Simulation summary

Calculations on the gas-phase dissociation HfCp2(OMe)⁺ → HfCp2⁺ + OCH3 with ωB97M-V//ωB97X-D3(BJ) (remark: not checked against measurements) yield a ΔE$_{diss}$(0 K) of 4.90 eV.
With ωB97M-V//ωB97X-D3(BJ), we obtain for the gas-phase dissociation InMe3(NMe3)⁺ → InMe3 + NMe3⁺ (remark: not checked against measurements) a ΔE$_{diss}$(0 K) of 1.17 eV.
Calculations on the gas-phase reaction CH$_{3}$CF$_{2}$⁻ → CF$_{2}$⁻ + CH$_{3}$ (parent molecule: 1,1-difluoroethyl radical) with ωB97M-V//ωB97X-D3(BJ) (remark: not checked against measurements) yield a ΔE$_{diss}$(0 K) of 3.09 eV.
Calculations on the gas-phase dissociation TiEtCl2⁻ (rearranged) → TiEtCl + Cl⁻ with ωB97M-V//ωB97X-D3(BJ) (remark: not checked against measurements) yield a ΔE$_{diss}$(0 K) of 2.71 eV.
Calculations on the gas-phase dissociation MoCl(PMe3)2⁺ → Mo(PMe3)2 + Cl⁺ with ωB97M-V//ωB97X-D3(BJ) (remark: not checked against measurements) yield a ΔE$_{diss}$(0 K) of 12.73 eV.
With ωB97M-V//ωB97X-D3(BJ), we obtain for the gas-phase reaction Ru(C$_{6}$H$_{6}$)(C$_{4}$H$_{6}$)⁻ → Ru(C$_{4}$H$_{6}$)⁻ + C$_{6}$H$_{6}$ (ligand: butadiene) (remark: not checked against measurements; the ion is at best metastable) a ΔE$_{diss}$(0 K) of 2.08 eV.
With ωB97M-V//ωB97X-D3(BJ), we obtain for the reaction SiOF⁺(g) → SiF(g) + O⁺(g) (remark: not checked against measurements) a ΔE$_{diss}$(0 K) of 9.31 eV.
Calculations on the gas-phase dissociation BBr3(OMe2)⁺ → BBr3⁺ + Me2O with ωB97M-V//ωB97X-D3(BJ) (remark: not checked against measurements) yield a ΔE$_{diss}$(0 K) of 1.95 eV.
Calculations on GaFBr$_{2}$⁻(g) → GaBr$_{2}$(g) + F⁻(g) with ωB97M-V//ωB97X-D3(BJ) (remark: not checked against measurements) yield a ΔE$_{diss}$(0 K) of 3.71 eV.
Calculations on the gas-phase dissociation TiPhCl3⁺ → TiCl3 + Ph⁺ with ωB97M-V//ωB97X-D3(BJ) (remark: not checked against measurements) yield a ΔE$_{diss}$(0 K) of 1.46 eV.
With ωB97M-V//ωB97X-D3(BJ), we obtain for the gas-phase dissociation Ru(EtCp)Me⁺ → Ru(EtCp)⁺ + CH3 (remark: not checked against measurements) a ΔE$_{diss}$(0 K) of 1.74 eV.
Calculations on NbF$_{5}$(NH$_{3}$)⁻(g) → NbF$_{4}$(NH$_{3}$)(g) + F⁻(g) with ωB97M-V//ωB97X-D3(BJ) (remark: not checked against measurements) yield a ΔE$_{diss}$(0 K) of 3.44 eV.
Calculations on the gas-phase dissociation SnBr3⁺ → SnBr2 + Br⁺ with ωB97M-V//ωB97X-D3(BJ) (remark: not checked against measurements) yield a ΔE$_{diss}$(0 K) of 4.83 eV.
With ωB97M-V//ωB97X-D3(BJ), we obtain for the gas-phase dissociation GeF4(PH3)⁺ (in loosely held pieces) → GeF3(PH3)⁺ + F (remark: not checked against measurements) a ΔE$_{diss}$(0 K) of 2.57 eV.
Calculations on ZrF(NH$_{2}$)⁻(g) → Zr(NH$_{2}$)(g) + F⁻(g) with ωB97M-V//ωB97X-D3(BJ) (remark: not checked against measurements; a ground state's spin is unsure) yield a ΔE$_{diss}$(0 K) of 4.08 eV.
With ωB97M-V//ωB97X-D3(BJ), we obtain for the gas-phase dissociation AsCl⁺ → As + Cl⁺ (remark: not checked against measurements) a ΔE$_{diss}$(0 K) of 7.29 eV.